DFT results

With HSE06, we obtain for Ce_Si in sinoite (Si2ON2) (remark: not checked against measurements) an emission width at 300 K (hole capture at charge -1) of 0.72 eV.

Calculations on the H-terminated Ge(111) surface, one H atop each top Ge atom, after I substitution of 4.8 H nm⁻² (in-plane supercell area: 1.25 nm2) with r2SCAN+rVV10 (remark: this method missed its lab check on level shifts) yield a highest occupied level of the slab (relative to vacuum) of -5.16 eV and a lowest unoccupied level of the slab (relative to vacuum) of -4.50 eV.